Experimentally, SnO2 (P42/mnm) has an electron affinity of 4.5 eV. With PBE, we obtain for the (110) face of anatase-type SnO2 (4.3 Å film) an electron affinity of 4.71 eV.